PBEsol gives the band of the wag of SiH2 bonded to two Si (one mode per cell) at the reacting site before the step H* + H* → H2(g) (with one atom from each of two neighbouring top atoms that aren't dimerised (SiH-H and GeH-H); each site atom also has an outer H) on Si(001)-(2×1) surface covered with adsorbed hydrogen (2.4 nm² supercell) (remark: not checked against measurements; rough, from few k-points) an infrared band strength per cell, summed over the two in-plane axes of 930 km/mol.
rev-vdW-DF2 gives the band of the rock of NH2 bonded to Si (mixed with the motion of the slab's own bonds; Si-N stretch of NH2 bonded to Si; 9 modes per cell) on (101) facet of SiO₂ (α-cristobalite) terminated by NH₂ at an areal density of 4.9 nm⁻² (1.6 nm² supercell) (remark: not checked against measurements; one of several forms of this termination) a surface-normal component of the infrared intensity per cell of 390 km/mol.